Calculations on HgS2Se2Zn3 in P3m1 with DFT-PBEsol yield a lowest q = 0 optical phonon frequency ν_opt (minus sign if imaginary) of 30.18 cm-1.